Calculated properties

We ran r2SCAN-L on Sc2PdSb3 (P-4m2) and found that its atomic volume is 23 Å³/atom.

When Au3Cu (#139) is calculated with GGA-PBEsol, the D(E) averaged from about 0.2 eV below to about 0.2 eV above EF is 0.269 states/eV per atom, the mean carrier speed at the Fermi energy is 11.39 10⁵ m/s, the G_Hill is 23.30 GPa, the polycrystalline Young's modulus (Hill) is 66.89 GPa, the elastic modulus C11 is 185.8 GPa and the elastic modulus C12 is 178.4 GPa.

When Mn5Pt (#47) is calculated with TPSS (remark: doubtful: it includes the strain energy of another functional's geometry), the E_f is 0.0 eV/atom.

We ran DFT-LDA on Ru2CuAl (#123) and found that its E_f is -0.1 eV/atom.

We ran GGA-PBEsol on CaGaP2O8 (C2/m) and found that its D(E) averaged from about 0.4 eV below to about 0.4 eV above EF is 0.566 states/eV per atom.

We ran GGA-PBEsol on MoWRu2Co4 (Amm2) and found that its total magnetic moment per atom is 0.0 μ_B/atom.

When PbCaSn2O6 (#123) is calculated with HSE06 hybrid DFT, the theoretical VBM–CBM gap is 3.4 eV.

When Ca4Co3Ir3Pb2 (#166) is calculated with GGA-PBEsol, the D(E) averaged from about 0.4 eV below to about 0.4 eV above EF is 1.021 states/eV per atom, the spin polarisation near the Fermi level is -33.37 % and the maximum site-projected spin moment is 1.217 μ_B.

When CaO2 (Fm-3m) is calculated with WC (remark: doubtful: a missing or small moment may come from starting with too little spin, or none), the D(E) averaged from about 0.2 eV below to about 0.2 eV above EF is 2.005 states/eV per atom and the mean carrier speed at the Fermi energy is 2.119 10⁵ m/s.

We ran HSE12s+SOC on In5PAs3Sb (#44) and found that its atomic volume is 29 Å³/atom.

When Cs2CrF5 (#123) is calculated with r2SCAN meta-GGA, the density ρ is 3.990 g cm⁻³, the average nearest-neighbor distance ⟨dNN⟩ is 2.208 Å, the lattice constant a is 6.602 Å, the c-axis length is 3.942 Å and the ⟨dNN⟩ (Cr site, 6-fold coordination) is 1.927 Å.

We ran BEEF-vdW on Zr4PtCu (I422) (+2% biaxial strain in the (100) plane, other dimensions held) and found that its D(E) averaged from about 0.2 eV below to about 0.2 eV above EF is 1.178 states/eV per atom, its elastic strain energy is 11.88 meV/atom and its average in-plane stress (σxx + σyy)/2 (tensile > 0) is 4.677 GPa.

We ran HSE06 hybrid DFT on RaSb2O6 (#162) (remark: doubtful) and found that its directionally averaged hole effective mass (harmonic mean) is 1.665 mₑ.

We ran r2SCAN meta-GGA on Al2Ga2BP5 (#160) (R3m-ordered, unlike-pair fraction 43%) and found that its theoretical VBM–CBM gap is 1.2 eV.

We ran DFT-LDA on MnFeB8 (P2/m) (remark: doubtful: it includes the strain energy of another functional's geometry) and found that its E_f is -0.3 eV/atom.

We ran GGA-PBEsol on ScCo2TaO6 (#146) (remark: doubtful: the cells may be in different spin or electronic states, so their differences needn't come from the stated change) and found that its bulk modulus is 188 GPa.